First-principles data

Compound	Symmetry	Case	Theory	Shortest Te–Zn separation, defect charge +1 [Å]	Te displacement from the ideal lattice site, charge state +1 [Å]
zinc-blende ZnS	F-43m	substitutional tellurium impurity at the sulfur site	DD-RSH-CAM	2.58	0.05